DFT results

ωB97M-V//ωB97X-D3(BJ) gives gaseous AlMe2(OH2)⁻ (in loosely held pieces, anion of: aquadimethylaluminium) a ground-state spin multiplicity of 1.